When Sr₂Mg₃Rh₂ intermetallic in C2/m is calculated with r2SCAN, the interband ε2 (0.5 eV) is 77, the interband ε2 (0.75 eV) is 43, the interband ε2 (1 eV) is 25, the interband ε2 (1.25 eV) is 20, the interband ε2 (1.5 eV) is 16 and the interband ε2 (2 eV) is 12.

When FeRhAl₂ intermetallic in I4/mmm is calculated with r2SCAN, the mean Bader basin volume (Fe) is 15.4 Å³, the mean Bader basin volume (Rh) is 24.7 Å³ and the mean Bader basin volume (Al) is 5.9 Å³.

When La₆As₂P₃S in C2/m is calculated with r²SCAN+rVV10, the unscreened plasma energy of free electrons is 2.88 eV, the least unscreened plasma energy over polarisations is 2.79 eV, the lowest plasmon is 0.87 eV, the width of clear window above plasmon is 0.33 eV, the sunlight absorbed by an opaque piece is 68 % and the daylight through a 10 nm film is 50 %.

We ran r²SCAN+rVV10 on the potassium gallium tin sulfide KGaSnS₄ in P1̄ and found that its formation energy is -0.91 eV/atom.

We ran r2SCAN on MnPt₅Zn₆ intermetallic in Cmmm and found that its log moment slope with log volume is 0.46 and its hydrostatic bulk modulus is 173 GPa.

When CsMnSe₂O₈ in C2/m is calculated with HSE06, the theoretical least direct gap is 2.81 eV.

We ran r2SCAN on TaV2W2Si10 in I4/mmm and found that its formation energy is -0.36 eV/atom.

We ran r2SCAN on Y4Cu3In in R-3m and found that its wavelength (dip in reflectance) is 490 nm and its reflectance (dip in reflectance) is 38 %.

We ran r²SCAN+rVV10 on C₁₀H₈FNO₂S in P1̄ and found that its hole mass (along a) is 7.9 m_e.

We ran r²SCAN+U on CsMgPuF6 in Imma and found that its volume is 16.9 Å³/atom.

We ran r2SCAN on Zr6CN5 in C2/m and found that its elastic constant (C44) is 185 GPa, its elastic constant (C55) is 183 GPa, its elastic constant (C66) is 162 GPa, its elastic constant (C15) is -29.2 GPa, its elastic constant (C25) is 32.8 GPa and its elastic constant (C35) is -1.4 GPa.

We ran HSE06 on CrC₃N₃H₆S₆ in R3̄ and found that its theoretical band gap is 3.51 eV.

We ran r2SCAN on CePdSn intermetallic in P6̄2m and found that its sizes of spin moments (with spin-orbit coupling, Ce) is 0.96 μB.

When Sr₃Rh₇Zn₂ intermetallic in R3̄m is calculated with r2SCAN, the permittivity at 633 nm (ε1) is -12 and the permittivity at 633 nm (ε2) is 24.

We ran r²SCAN+U shifted to the HSE06 gap on the barium copper cobalt fluoride BaCuCoF₆ in C2 and found that its refractive index at 589 nm (at 34° from c) is 1.48, its refractive index at 589 nm (at 37° from a) is 1.51 and its refractive index at 589 nm (along b) is 1.52.

When BaAgPuTe3 in Cmcm is calculated with r²SCAN+rVV10, the magnetisation is 0.30 T.

When La₃Zn₂₂ intermetallic in I4₁/amd is calculated with r2SCAN, the nearest neighbours (Zn–Zn) is 2.55 Å and the nearest neighbours (La–Zn) is 3.12 Å.

When La₃AsP₂ in I4/mmm is calculated with r²SCAN+rVV10, the permittivity at 633 nm (ε1) is 8.2 and the permittivity at 633 nm (ε2) is 8.3.

We ran r2SCAN on SrLaPd2 in Amm2 and found that its colour CIELAB (L*) is 72, its colour CIELAB (a*) is 3, its colour CIELAB (b*) is 0.00 and its colour CIELAB (C*) is 3.

When MnLu₂O₂Se₂ in P4̄m2 is calculated with r²SCAN shifted to the HSE06 gap, the refractive index at 589 nm (across c) is 2.61 and the refractive index at 589 nm (along c) is 2.49.

When Pd3Cu2Si in Cmmm is calculated with r2SCAN, the interband ε2 (0.5 eV) is 58, the interband ε2 (0.75 eV) is 27, the interband ε2 (1 eV) is 20, the interband ε2 (1.25 eV) is 21, the interband ε2 (1.5 eV) is 17 and the interband ε2 (2 eV) is 15.

We ran r2SCAN on BaMg5Ga3 in Cmcm and found that its interband ε2 (3 eV) is 11 and its interband ε2 (5 eV) is 3.0.

We ran r2SCAN on the barium calcium palladium silicide BaCaPdSi₃ in Fmmm and found that its wavelength (dip in reflectance) is 490 nm and its reflectance (dip in reflectance) is 33 %.

When Pt₉CuAl₂ intermetallic in P4/mmm is calculated with r2SCAN, the absorption of a small sphere in water (400 to 700 nm) is 13 μm²/μm³ and the absorption of a small sphere in water (700 to 1350 nm) is 4.6 μm²/μm³.